DFT (r2SCAN) predicts that Mn2BN in P-6m2, No. 187 has a calculated density of 7.05 g cm⁻³, a signed distance to the hull of all other phases (positive above) of 610 meV per atom, a cohesive energy of 4.44 eV/atom and a N(EF) of 0.49 per eV per atom.